Computed values

| Crystal | Space group | System | Functional | Remark | Result |
|---|---|---|---|---|---|
| monoclinic Cd6S2Se3Te | #8 | -1.6% isotropic strain within the (001) plane | DFT-LDA | - | theoretical direct band gap 0.149 eV |
| trigonal TiLi2Cl6 | #162 | keeping the Li2TiBr6 lattice | HSE06+D3 | - | theoretical energy gap 3.63 eV |
| trigonal Cu5Pt4Co3 | #156 | under uniaxial strain of +1.5% in the [11-20] direction, other dimensions fixed | r²SCAN | - | total magnetic moment per atom 0.51 μ_B/atom |
| CuInSn6 | R-3 | -3.6% uniaxial strain along [1-100], other dimensions held | HSE | doubtful | strain energy per atom 8.369 meV atom⁻¹ |
| tetragonal Ni6TiP | #123 | - | MACE-MPA-0 (machine-learned potential) | - | lowest optical-branch frequency at the BZ center (negative for an imaginary mode) 19.96 cm⁻¹ |
| monoclinic CdBaGeS4 | #11 | - | PET-OMAD-S (machine-learned potential) | without LO-TO splitting | highest phonon wavenumber at q = 0 (without LO–TO splitting) 410 cm⁻¹ |
| orthorhombic MoTi2Ge6 | #21 | - | DFT-LDA | - | DOS near EF (about ±0.2 eV) 0.316 states/eV per atom |
| monoclinic ordered InZrSe1.5S1.5 | #6 | - | r²SCAN | - | V/N 24.7 Å3/atom |
| trigonal SnZrPtSe6 | #149 | - | r2SCAN+rVV10 | - | V/N 25.5 Å3/atom |
| monoclinic ordered IrCoSi0.75Ge0.25 | #6 | - | PET-OMat-S (machine-learned potential) | - | bulk modulus K 231 GPa |
| trigonal ordered WS0.5SeTe0.5 | #156 | biaxially strained by +1.6% in the (0001) plane, cell otherwise fixed | DFT-LDA | - | theoretical energy gap 0.40 eV |
| FeO4 | I-42m | - | PET-OMat-S+D3(BJ) (machine-learned potential) | - | bulk modulus K 8 GPa |
| orthorhombic Cu3PbO2Se2 | #42 | - | GGA-PBEsol | - | V/N 18.6 Å3/atom |
| ZrNbC | P-3m1 | at 10 GPa | DFT-LDA | - | DOS near EF (about ±0.4 eV) 0.727 states/eV per atom |
| tetragonal Cu2Ba2AsSbF2 | #99 | -2.4% isotropic strain within the (001) plane | GGA-PBEsol | - | DOS near EF (about ±0.2 eV) 0.396 states/eV per atom; average in-plane normal stress (+ tensile, − compressive) -1.814 GPa |
| monoclinic Au4Pd3Hf2 | #12 | - | AM05 | doubtful: it includes the strain energy of another functional's geometry | formation enthalpy -0.64 eV/atom |
| tetragonal NiCr3N | #115 | - | PBEsol+DMFT | - | largest long-lived d-shell local moment in the paramagnetic state 0.619 μB; maximum short-time (τ = 0) d-shell moment 2.124 μB; ratio of the quasiparticle effective mass to the band mass 1.659 |
| tetragonal CO2 | #136 | - | SCAN+rVV10 | - | electron band mass 0.71 mₑ |
| tetragonal Al2GeSe | #122 | -1.6% isotropic strain within the (001) plane | HSE | - | lattice parameter along the a axis 5.634 Å; cell length c 11.75 Å; density ρ 3.660 g/cm^3; average nearest-neighbour interatomic distance 2.450 Å; min. Ge–1NN distance 2.423 Å; maximum first-shell Ge–neighbour separation r_max 2.423 Å |
| tetragonal CuPt12Fe3 | #123 | - | r²SCAN | not the ground state | V/N 14.6 Å3/atom |
| tetragonal ordered SrHf0.5Ti0.5O3 | #123 | - | evGW@r2SCAN | - | photon energy at which the absorption coefficient reaches 10 μm⁻¹ 5.915 eV; R(589 nm) 10.88 %; refractive index at a wavelength of 589 nm 1.985; optical extinction coefficient at a wavelength of 589 nm 0.000; refractive index at a wavelength of 193 nm 2.664; optical extinction coefficient at a wavelength of 193 nm 0.399 |
| TeO2F2 | P4/mmm | - | rMGGAC | - | R(589 nm) 4.468 %; refractive index at a wavelength of 589 nm 1.536; optical extinction coefficient at a wavelength of 589 nm 0.000; refractive index at a wavelength of 193 nm 1.521; optical extinction coefficient at a wavelength of 193 nm 0.136 |
| triclinic C16H4F6P2Se2 | #2 | - | rVV10 | - | formation enthalpy -0.31 eV/atom |
| tetragonal Bi2LaO4Cl | #123 | +1% isotropic strain within the (001) plane | r2SCAN+rVV10 | - | photon energy at which the absorption coefficient reaches 10 μm⁻¹ 3.658 eV; R(589 nm) 18.24 %; refractive index at a wavelength of 589 nm 2.489; optical extinction coefficient at a wavelength of 589 nm 0.065; refractive index at a wavelength of 193 nm 2.494; optical extinction coefficient at a wavelength of 193 nm 1.807 |
| orthorhombic ordered Sn0.2Ge0.8Se | #71 | - | r²SCAN | - | maximum first-shell Se–neighbour separation r_max 2.961 Å |
| triclinic ZnNa2Br2I2 | #1 | - | GGA-PBEsol | - | static εr 5.1 |
| cubic perovskite BiBaO3 | - | at 2 GPa | PET-OMAD-S (machine-learned potential) | - | Hill shear modulus 60.81 GPa; VRH Young's modulus 156.5 GPa; second-order elastic constant C11 247.3 GPa; second-order elastic constant C12 59.61 GPa; second-order elastic constant C44 45.16 GPa; ν (Hill average) 0.287 |
| rhombohedral Ga2InBP4 | #160 | - | GFN1-xTB (tight binding) | - | bulk modulus K 84 GPa |
| monoclinic Gd6As2P3Te | #12 | - | GGA-PBEsol | - | V/N 24.2 Å3/atom |
| trigonal Al2In4PSb5 | #156 | - | r²SCAN | - | density ρ 5.048 g/cm^3; average nearest-neighbour interatomic distance 2.703 Å; lattice parameter along the a axis 4.450 Å; cell length c 22.11 Å; average nearest-neighbor distance at the 4-coordinate In site 2.778 Å |
| rhombohedral ScInK2I6 | #146 | - | PET-OMAD-S (machine-learned potential) | - | V/N 42.3 Å3/atom |
| monoclinic ScB3N4 | #8 | - | rev-vdW-DF2 | - | density ρ 3.064 g/cm^3; average nearest-neighbour interatomic distance 1.526 Å; lattice parameter along the a axis 6.100 Å; unit-cell parameter b 2.621 Å; cell length c 9.046 Å; β (conventional cell) 90.28 degrees |